At the r2SCAN level, an O atom (bonded to 1 In and 2 Ga; to 1 In, 2 Ga and 1 Zn without the defect; 3.04 Å from the defect) at interstitial H (charge -1; as a hydroxyl; nearest metals Zn at 2.3 Å, Zn at 2.4 Å, In at 2.6 Å, Ga at 2.6 Å and Ga at 2.7 Å) in amorphous In-Ga-Zn oxide (In:Ga:Zn = 2:3:1) (remark: not checked against measurements; a learned potential made the glass; metals trap two of the electrons, and in HSE06 such forms are almost never as stable as charge +1; includes a lasting rearrangement of the glass; without the cell's charged background, about 0.2 eV higher per unit of positive charge; with the core hole its sign may differ) shows an initial-state O 1s binding-energy shift (relative to its element's mean in the defect-free film) of -0.53 eV and an initial-state O 1s binding-energy shift (relative to the same atom without the defect) of -1.09 eV.
According to r2SCAN, an O atom (bonded to 1 In and 3 Zn; 3.63 Å from the defect) at an O vacancy (charge +2; the missing O was bonded to 2 In and 1 Zn; nearest metals Zn at 1.5 Å, In at 2.1 Å, Zn at 2.7 Å, In at 2.9 Å and Zn at 3.1 Å) in amorphous In-Zn oxide (In:Zn = 2:1) (remark: not checked against measurements; a learned potential made the glass; without the cell's charged background, about 0.2 eV higher per unit of positive charge; with the core hole its sign may differ) has an initial-state O 1s binding-energy shift (relative to its element's mean in the defect-free film) of -0.13 eV and an initial-state O 1s binding-energy shift (relative to the same atom without the defect) of -0.15 eV.